Computed values

## 1H-AlCaSi [P-6m2], +1.5% equibiaxial strain in (0001)
GGA-PBE results
electronic density of states near the Fermi level (within about 0.2 eV): 0.346 states/eV per atom
mean Fermi velocity ⟨vF⟩: 6.605 10⁵ m/s
E_strain: 5.864 meV per atom
average of the two in-plane principal stresses (tension taken as positive): 2.780 GPa

## Sn [P63/mmc]
WC results
remark: doubtful
electronic density of states near the Fermi level (within about 0.2 eV): 0.054 states/eV per atom

## intermetallic GdZnTl [P63/mmc], +1.6% equibiaxial strain in (0001)
r²SCAN results
remark: doubtful
electronic density of states near the Fermi level (within about 0.2 eV): 0.367 states/eV per atom
spin polarization near EF: -4.26 %

## intermetallic Fe2PtPd [Pmmm]
GGA-PBEsol results
electronic density of states near the Fermi level (within about 0.2 eV): 0.647 states/eV per atom
mean Fermi velocity ⟨vF⟩: 4.430 10⁵ m/s
spin polarization near EF: -45.37 %
maximum atom-resolved spin moment: 2.871 μB

## MgCuO2 [P-6m2]
PBEsol+U results
electronic density of states near the Fermi level (within about 0.2 eV): 0.349 states/eV per atom
mean Fermi velocity ⟨vF⟩: 3.315 10⁵ m/s

## intermetallic Au3Zn3Ga2 [Amm2]
DFT-LDA results
remark: doubtful
electronic density of states near the Fermi level (within about 0.2 eV): 0.215 states/eV per atom

## Sc2TlP3 (scandium thallium phosphide) [P-6m2], P = 5 GPa
r²SCAN results
remark: doubtful
electronic density of states near the Fermi level (within about 0.2 eV): 0.244 states/eV per atom

## La2TiFeO6 [P4/mmm]
revPBE results
electronic density of states near the Fermi level (within about 0.2 eV): 0.306 states/eV per atom
spin polarization near EF: -44.86 %
maximum atom-resolved spin moment: 3.079 μB

## Mo3NbC2N2 [P3m1], under uniaxial strain of +1.6% in the [11-20] direction
optB86b-vdW results
electronic density of states near the Fermi level (within about 0.2 eV): 0.352 states/eV per atom

## ordered Ta0.25Nb0.75N [P-6m2], under uniaxial strain of +1.5% in the [0001] direction
GGA-PBEsol results
electronic density of states near the Fermi level (within about 0.2 eV): 0.080 states/eV per atom
E_strain: 5.437 meV per atom
σ_uniaxial (tensile > 0): 11.08 GPa

## Hf2S (hafnium sulfide) [P63/mmc], +0.5% equibiaxial strain in (11-20)
GGA-PBE results
electronic density of states near the Fermi level (within about 0.2 eV): 0.455 states/eV per atom
E_strain: 0.678 meV per atom
average of the two in-plane principal stresses (tension taken as positive): 1.236 GPa

## PbRuO3 (lead ruthenium oxide) [Pm-3m]
GGA-PBE results
electronic density of states near the Fermi level (within about 0.2 eV): 0.537 states/eV per atom
spin polarization near EF: -8.50 %
maximum atom-resolved spin moment: 1.033 μB